First-principles data

1. Ba6Au3In (P2_1/m, monoclinic), one gold and one indium atom with their lattice sites swapped, charge: 0: r2SCAN formation energy of a close antisite pair 0.40 eV
2. W2FeB2 (P4/mbm, tetragonal), (110) face, terminated by B over W2B2: r2SCAN WF 5.0 eV
3. K2LiGaF6 (Fm-3m), Li on K's site: r2SCAN with HSE06 band edges (+1/0) CTL above the VBM 1.75 eV, (+1/0) CTL below the CBM 7.28 eV, (0/-2) CTL above the VBM 8.03 eV, (0/-2) CTL below the CBM 0.99 eV
4. Sr3MgPtO6 (R-3c, rhombohedral), point defect F_O: r2SCAN with HSE06 band edges (+1/0) CTL above the VBM 2.20 eV, (+1/0) CTL below the CBM 2.29 eV, (0/-1) CTL above the VBM 2.58 eV, (0/-1) CTL below the CBM 1.91 eV